{"compound": "α-quartz SiO2(0001) with 9.7 Q2 silanols (OH groups) per nm²", "system": "etch step (*O)2Si(OH)2 + HF(g) → (*O)2SiF(OH) + H2O(g) (HF replacing OH), 1.44 nm² supercell", "method": "r2SCAN+rVV10", "remark": "not checked against measurements", "adsorption energy before reaction (negative if bound) [eV]": -0.58, "reaction energy (from the separated reactants to the separated products) [eV]": -0.02, "reaction energy (from the separated reactants to the separated products, at the best site found) [eV]": -0.12, "reaction energy (from the separated reactants to the adsorbed products, before desorption) [eV]": -0.58, "desorption energy of the gaseous product [eV]": 0.56}
{"compound": "gas-phase electron-impact dissociative ionization Ga(SiH3)2 + e⁻ → SiH3⁺ + Ga(SiH3) + 2e⁻", "method": "B2GP-PLYP-D3(BJ)//ωB97X-D3(BJ)", "remark": "not checked against measurements", "thermochemical threshold energy at 0 K [eV]": 9.50}
{"compound": "vacuum-separated ZrO2 (010) slab containing 4 cation layers and constructed from the monoclinic structure (space group P21/c)", "system": "clean surface", "method": "r2SCAN+rVV10", "remark": "not checked against measurements; the film left that phase as it relaxed, and what it became depends on the search", "mean bond length of O bound to 2 cations (at the surface) [Å]": 1.99, "mean Bader charge of O bound to 2 cations (at the surface) [e]": -1.24, "mean bond length of O bound to 4 cations (at the surface) [Å]": 2.24, "mean Bader charge of O bound to 4 cations (at the surface) [e]": -1.38}
{"compound": "Cu(111) (clean surface)", "system": "reaction [C6H6N]* + Hf(OtBu)4 → OtBu* + [C6H6N]Hf(OtBu)3 (Hf(OtBu)4 = tetrakis(tert-butoxo)hafnium) at a full inhibitor layer of aniline (bound by aniline → C6H6N* + ½ H2; 5.4 per nm²), surface cell area 1.48 nm²", "method": "optB88-vdW//r2SCAN+rVV10", "remark": "not checked against measurements; a surface atom is drawn up, over an unknown barrier", "reaction energy (from the separated reactants to the adsorbed products) [eV]": 0.27, "reaction energy (from the separated reactants to the separated products) [eV]": 1.98}
{"compound": "isolated system of one neutral copper atom and one neutral rhodium atom", "system": "lowest of the calculated electronic states", "method": "scalar-relativistic r2SCAN", "highest occupied orbital energy (1.3 Å apart) [eV]": -4.52, "highest occupied orbital energy (1.4 Å apart) [eV]": -4.57, "highest occupied orbital energy (1.5 Å apart) [eV]": -4.62, "highest occupied orbital energy (1.6 Å apart) [eV]": -4.64, "highest occupied orbital energy (1.8 Å apart) [eV]": -4.53, "highest occupied orbital energy (2 Å apart) [eV]": -4.59}
{"compound": "tetragonal perovskite BaO3Ti", "system": "Cl dopant on an O site, at the 1b Wyckoff position with 2 Ti nearest neighbours, average distance 2.05 Å", "method": "hybrid DFT (HSE06)", "remark": "the perfect host is probably unstable at 0 K", "distance from the Cl atom to its nearest neighbour, Ti (charge +1) [Å]": 2.38, "displacement of the Cl atom from the lattice site (charge +1) [Å]": 0.09, "distance from the Cl atom to its nearest neighbour, Ti (charge 0) [Å]": 2.39, "displacement of the Cl atom from the lattice site (charge 0) [Å]": 0.10}
{"compound": "reaction Ir(MeCp)(chd)(g) + 9/2 CH3CH(CH3)OH(g) → Ir(s) + 9/2 CH3C(CH3)O(g) + 6 C2H4(g)", "system": "chd: 1,3-cyclohexadiene", "method": "ωB97M-V with measured sublimation enthalpies", "remark": "this method missed its lab check", "reaction enthalpy at 298 K [eV]": 3.64}
{"compound": "the gas-phase dissociation SnCl3(OiPr)⁺ → SnCl3⁺ + OiPr", "method": "ωB97M-V//ωB97X-D3(BJ)", "remark": "not checked against measurements; the ion is at best metastable", "dissociation energy at 0 K [eV]": 2.19}
{"compound": "non-crystalline Ga2O3", "system": "reaction Ga-O + H2O → Ga-OH + H-O of one molecule with one Ga-O bond, mean of representative bonds, n = 3", "method": "r2SCAN on r2SCAN+rVV10 geometries", "remark": "barely checked against measurements; a learned potential made the glass; probably about 0.2 eV too low, to judge by coupled cluster on molecules; the search is unsure in glasses with a metal; many such bonds gave no path; at some sites the attacked bond doesn't fully break", "transition-state energy (relative to the free gas and the empty glass) [eV]": 1.57}
{"compound": "single Ir adatom on bare CoSi2(111), ending in a Si-Co-Si trilayer", "method": "transition-state theory on rev-vdW-DF2 with r2SCAN+rVV10's prefactor", "remark": "the same calculation in r2SCAN+rVV10 missed its lab check on barriers", "rate per path of hopping in the easiest direction (25 °C) [s⁻¹]": 7e-25, "rate per path of hopping in the easiest direction (100 °C) [s⁻¹]": 1.8e-17, "rate per path of hopping in the easiest direction (250 °C) [s⁻¹]": 5e-09, "rate per path of hopping in the easiest direction (400 °C) [s⁻¹]": 0.00024}
{"compound": "reaction [In(C2H8N2)(H2O)4]³⁺ + C2H8N2 ⇌ [In(C2H8N2)2(H2O)2]³⁺ + 2 H2O in aqueous solution", "system": "ligand, in any protonation state: ethylenediamine", "method": "DLPNO-CCSD(T)/CBS//B3LYP-D4 plus ωB97M-V/SMD solvation with no outer waters", "remark": "the same calculation in ωB97M-V/SMD missed its lab check; the method's mean absolute error on like measurements is 9.5 log units", "log10 of the binding constant at 25 °C": 16.0}
{"compound": "2×1-reconstructed Si(100) slab with both atoms of every dimer singly Cl-terminated", "system": "O atom (in H2O, which has no bond to the surface; bonded to 2 H; donating an H bond to Cl) of reacted H2O2 (split into H2O (with no bond to the surface) and O (on Si)), surface concentration Γ = 0.85 nm⁻²", "method": "r2SCAN ΔSCF on r2SCAN+rVV10 geometries", "remark": "other products may be lower", "core-level O 1s binding energy (from the vacuum level of the adsorbate-free surface, calibrated to one measured line) [eV]": 538.13}
{"compound": "monoclinic HfO2", "space_group": "P2_1/c, monoclinic", "system": "Au dopant on a Hf site, charge -1, atom: Au with 4 O at 1.96 to 2.03 Å, part of the defect", "method": "PBEsol ΔSCF on r2SCAN geometries", "remark": "such values missed their lab check, which had only other elements; the frozen core may make Au's shifts too large; less sure, as charge may have moved towards the hole", "core-level Au 4f binding-energy shift (relative to Au on Hf's site at charge -3) [eV]": 2.52}
{"compound": "amorphous In-Ga oxide (In:Ga = 3:1)", "system": "O atom (bonded to 3 In and 1 Ga; 2.81 Å from the defect) at an O vacancy holding one H (charge -1; as H on metal; the missing O was bonded to 3 In and 1 Ga; nearest metals In at 2.0 Å, Ga at 2.1 Å, In at 2.5 Å, In at 3.3 Å and In at 3.6 Å)", "method": "DFT (r2SCAN)", "remark": "such values missed their lab check; a learned potential made the glass; it may ionize in a larger cell; metals trap two of the electrons, and in HSE06 such forms are almost never as stable as charge +1; includes a lasting rearrangement of the glass", "quadrupole coupling C_Q of ¹⁷O [MHz]": 2.64, "field-gradient asymmetry η": 0.37}
{"compound": "otherwise H-terminated Ge(001)-(2×1)", "system": "reaction Ge2H6(g) → GeH3* + GeH3* (dissociative adsorption) at the two atoms of one dimer (bare Ge and bare Ge), 2.56 nm² supercell", "method": "r2SCAN+rVV10", "remark": "not checked against measurements; other bonds change too; the product isn't quite the equation's", "reaction energy (from the separated reactants to the product) [eV]": -0.61}
{"compound": "non-crystalline Si4O5N2", "system": "reaction Si-N + HF → Si-F + H-N of one molecule with one Si-N bond, site selected for a low-energy activated complex, Si–N distance 1.62 Å, first shell of 3 N and 1 O for the attacked Si and 2 Si for the leaving N, Si–N–Si = 142°", "method": "transition-state theory on r2SCAN+rVV10", "remark": "not checked against measurements; a learned potential made the glass; the highest of 3 saddles; rough, as the saddle's unstable mode wasn't resolved; the attacked bond doesn't fully break; a higher saddle may lie on the way; no tunnelling or back reaction", "log10 of the prefactor in s⁻¹ (including the zero-point term, 25 °C)": 13.3, "log10 of the rate constant in s⁻¹ (once the molecule is beside the bond, 400 °C)": 10.2, "log10 of the rate per bond in s⁻¹ (in equilibrium with the gas at 1 bar, 400 °C)": 7.4, "log10 of the prefactor in s⁻¹ (including the zero-point term, 400 °C)": 12.5, "log10 of the rate constant in s⁻¹ (once the molecule is beside the bond, 900 °C)": 10.9, "log10 of the rate per bond in s⁻¹ (in equilibrium with the gas at 1 bar, 900 °C)": 6.5}
{"compound": "gaseous SnMe3(SMe)", "system": "name: (methanethiolato)trimethyltin", "method": "ωB97M-V//ωB97X-D3(BJ)", "remark": "not checked against measurements", "vertical ionization energy [eV]": 8.39, "adiabatic ionization energy [eV]": 8.06}
{"compound": "gaseous SiI3N(C(CH3)(NCH3))(CH3)", "method": "PBE0-D3(BJ)", "C-H distance [Å]": 1.09, "shortest C-N distance [Å]": 1.300, "longest C-N distance [Å]": 1.44, "C-C distance [Å]": 1.48, "Si-N distance [Å]": 1.80, "shortest Si-I distance [Å]": 2.480}
{"compound": "wurtzite GaN doped with 8.33% B on the cation sites", "system": "(0001) film, -2% biaxial strain, one Ga44B4N48 SQS", "method": "DFT (r2SCAN)", "remark": "the same calculation in r2SCAN+rVV10 missed its lab check", "optical permittivity perpendicular to c": 5.22, "optical permittivity along c": 5.58}
{"compound": "beta-N4Si3", "system": "H interstitial next to a C dopant on a Si site, charge 0, spin 1/2, about Cs symmetry, nucleus: C with 3 N at 1.44 to 1.47 Å, part of the defect and with the most spin", "method": "hybrid DFT (HSE06)", "remark": "this charge is never the stable one", "principal ¹³C hyperfine value (smallest in size) [MHz]": 173, "principal ¹³C hyperfine value (middle in size) [MHz]": 175, "principal ¹³C hyperfine value (largest in size) [MHz]": 386, "core-polarization part of the isotropic ¹³C hyperfine coupling [MHz]": -81.6}
{"compound": "Si•(Si₂O) dangling bond near the SiO2/Si0.75Ge0.25(001) interface with the Si0.75Ge0.25 held to the Si in-plane lattice", "system": "0.7 Å into the Si0.75Ge0.25 from interface 2, total charge 0, reaction: Si-H + H′2 → Si-H′ + HH′", "method": "RPBE + transition-state theory with a kT/h prefactor", "remark": "one path at one site in one model; the same calculation in HSE06 missed its lab check", "log10 of the zero-point-corrected forward rate per second (at 125 °C)": -3.1, "log10 of the zero-point-corrected forward rate per second (at 400 °C)": 3.7}
{"compound": "amorphous InGaZnO4 (a-InGaZnO4)", "system": "O atom (of a hydroxyl; neighbours In at 2.12 Å (which has 6 O), In at 2.13 Å (6 O); H at 0.963 Å; 0.96 Å from the defect) at interstitial H (charge +1; as a hydroxyl; nearest metals In at 2.6 Å, In at 2.7 Å, Ga at 3.0 Å, Ga at 3.0 Å and Zn at 3.4 Å)", "method": "DFT (r2SCAN)", "remark": "such values missed their lab check; a learned potential made the glass; the sign means little, as η is near 1", "quadrupole coupling C_Q of ¹⁷O [MHz]": -7.48, "field-gradient asymmetry η": 0.87}
{"compound": "gaseous InMe(tBu)", "system": "name: (tert-butyl)(methyl)indium", "method": "binary-encounter-Bethe (BEB) theory on Hartree-Fock orbitals with an ωB97M-V threshold", "remark": "not checked against measurements", "electron-impact ionization rate coefficient (Maxwellian electrons, kT = 2 eV) [m³/s]": 1.2e-15, "electron-impact ionization rate coefficient (Maxwellian electrons, kT = 3 eV) [m³/s]": 6.1e-15, "electron-impact ionization rate coefficient (Maxwellian electrons, kT = 5 eV) [m³/s]": 3e-14, "electron-impact ionization rate coefficient (Maxwellian electrons, kT = 10 eV) [m³/s]": 1.4e-13}
{"compound": "gas-phase dissociative ionization e⁻ + MoCp2(OH)2 → MoCp(OH)2 + Cp⁺ + 2 e⁻", "method": "PBE0-D3(BJ)//ωB97X-D3(BJ)", "remark": "not checked against measurements; a ground state's spin is unsure", "thermochemical threshold energy at 0 K [eV]": 10.65}